First-principles data

r2SCAN+rVV10 shifted to the HSE06 gap gives GaSiSe3 (C2/m) a static index of refraction (electronic only) of 2.67, a clamped-ion dielectric permittivity ε(∞) of 7.15, a 589 nm refractive index of 2.90, a long-wavelength birefringence of 0.228, a Δn at 589 nm of 0.246 and a direct optical absorption onset E_onset at 1 μm⁻¹ of 2.66 eV.

r2SCAN+U+rVV10 shifted to the HSE06 gap predicts that CeVI6 (#162) has a static index of refraction (electronic only) of 2.62, a clamped-ion dielectric permittivity ε(∞) of 6.86, a 589 nm refractive index of 2.25, a long-wavelength birefringence of 0.607, a Δn at 589 nm of 0.194 and a direct optical absorption onset E_onset at 1 μm⁻¹ of 0.64 eV.

r2SCAN+rVV10 shifted to the HSE06 gap predicts that Fr2TlYCl6 (#225) has a static index of refraction (electronic only) of 1.74, a clamped-ion dielectric permittivity ε(∞) of 3.04, a 589 nm refractive index of 1.78, an Abbe number of 33, a direct optical absorption onset E_onset at 1 μm⁻¹ of 5.14 eV and a calculated absorption edge offset above Eg of 0.10 eV.

r2SCAN shifted to the HSE06 gap gives KAl5S8 (#12) a static index of refraction (electronic only) of 2.36, a clamped-ion dielectric permittivity ε(∞) of 5.58, a 589 nm refractive index of 2.46, a long-wavelength birefringence of 0.026, a Δn at 589 nm of 0.034 and an Abbe number of 20.